DFT results

Q: What does PBEsol give for the (100) PdNiGeSi surface [Pmn2_1, #31] (d_slab = 10.0 Å)?
A: The electronic density of states near the Fermi level (within about 0.2 eV) is 0.353 states/eV per atom.

Q: What does LDA give for the (001) SrMgGe3 surface [Cmcm, #63] (d_slab = 6.1 Å) (remark: doubtful)?
A: The electronic density of states near the Fermi level (within about 0.2 eV) is 0.448 states/eV per atom.

Task: estimate the PBEsol result for Pt5Ni [P-62m, #189].
Answer: electronic density of states near the Fermi level (within about 0.2 eV) 1.866 states/eV per atom, spin polarisation of the electronic states near the Fermi level -23.10 % and highest spin moment of any atom 0.784 Bohr magnetons

Q: What does r2SCAN give for the (100) LaAuZn2In surface [I-4m2, #119] (d_slab = 8.7 Å) (remark: doubtful)?
A: The electronic density of states near the Fermi level (within about 0.2 eV) is 0.477 states/eV per atom.

Task: estimate the LDA result for a (100) surface slab of CaZnGa3 (about 8 Å thick, with strontium in place of the outermost calcium) (remark: doubtful).
Answer: electronic density of states near the Fermi level (within about 0.2 eV) 0.487 states/eV per atom

Q: What does r2SCAN give for LaNiCuGa [R3m, #160]?
A: The electronic density of states near the Fermi level (within about 0.2 eV) is 0.677 states/eV per atom and the avg. Fermi velocity v_F is 3.962 10⁵ m/s.

Q: What does r2SCAN+SOC give for the (110) V3W5 surface [P4/mmm, #123] (d_slab = 10.9 Å)?
A: The electronic density of states near the Fermi level (within about 0.2 eV) is 0.678 states/eV per atom.

Task: estimate the SOGGA result for ZrRh5In4 [P4/mmm, #123].
Answer: electronic density of states near the Fermi level (within about 0.2 eV) 0.464 states/eV per atom